Compound  Space group  System  Theory  Result
NiIr$_4$Y$_5$  No. 123  (110) surface plane, 7.1 Å thick  r2SCAN meta-GGA  mean distance to the nearest neighbour 2.865 Å; distance between the film's outermost nuclei 4.982 Å; shortest distance between two atoms 2.740 Å
Sn$_3$Np  No. 123  calcium-for-neptunium substitution (Ca$_{Np}$), 1 of 8 replaced  r2SCAN meta-GGA  density of states within about 0.4 eV of the Fermi level 0.693 states/eV per atom; spin polarisation near the Fermi level 12.57 %; net spin moment of the cell 3.627 μB; largest spin moment on one atom 3.957 μB